Calculated properties

At the r2SCAN+rVV10 with HSE06 band edges level, a Bi antisite on the S site in KBiS₂ (potassium bismuth disulfide) (No. 166) (remark: further charges may be stable) shows an unpaired electron number in the q = +3 state of 0.00, an unpaired electron number in the q = 0 state of 1 and an unpaired electron number in the q = -1 state of 0.00. According to r2SCAN+rVV10, the (101) surface of Ag2InAlSe4 (I-4) (ending in Se over In and, on the other side, ending in Ag over Se and Ag) has an avg. surface energy γs of 0.47 J/m2 and an azimuthally averaged mean surface stress (tensile > 0) of 0.1 N/m. According to r2SCAN with HSE06 band edges, Li on Zn's site in Zn2SiO4 (I-42d) (remark: further charges may be stable) has a ZPL position for electron capture by a center of charge 0 of 3.34 eV, a relaxation energy E_rel (electron capture, initial charge 0) of 1.20 eV, a mean phonon energy Eph for capture of an electron by the 0 charge state of 72 meV, a lower limit of the Huang-Rhys parameter for electron capture at q = 0 of 16.7, a classical energy barrier to non-radiative electron capture by the defect in charge state 0 of 0.95 eV and an emission maximum assuming radiative electron capture by a center of charge 0 of 2.14 eV. At the DFT-r2SCAN level, the (001) surface of YPtAl2 (Cmcm) (ending in Al over YPt) shows a directionally averaged tensile surface stress of 1.1 N/m. According to r2SCAN+rVV10 with HSE06 band edges, As on S's site in HfS3 (Cmcm) (site 8g at 0.2 0.91 0.25) has a (2+/3+) defect level above the top of the valence band of 0.06 eV, a (2+/3+) defect level below the bottom of the conduction band of 1.73 eV, a (+/2+) defect level above the top of the valence band of 0.34 eV, a (+/2+) defect level below the bottom of the conduction band of 1.45 eV, a (0/+) defect level above the top of the valence band of 0.80 eV and a (0/+) defect level below the bottom of the conduction band of 0.99 eV. At the r2SCAN with HSE06 band edges level, a Li-on-Zn substitution in ordered Mg₀.₂₅Zn₀.₇₅S (No. 121) (defect at 4d (0, 0.5, 0.25), synthesis conditions under which it forms most readily) (remark: further charges may be stable) shows a formation energy (charge +1, Fermi level at VBM) of 1.25 eV, a formation energy (charge 0, Fermi level at VBM) of 1.17 eV and a formation energy (charge -1, Fermi level at VBM) of 1.75 eV. According to r2SCAN+rVV10, CrS₄Se₂Ta₂(0001) (No. 160) (S-terminated, with Ta, S and Se beneath) has an avg. surface energy γs of 0.19 J/m2, an E_cleav of 23.3 meV Å⁻² and an azimuthally averaged mean surface stress (tensile > 0) of -0.1 N/m. At the DFT-r2SCAN level, a (10-10)-oriented surface of CaCO₃ (calcium carbonate) (No. 150) (O-terminated, with CaCO beneath, from the bulk band edges) shows a CBM depth below vacuum of 1.60 eV.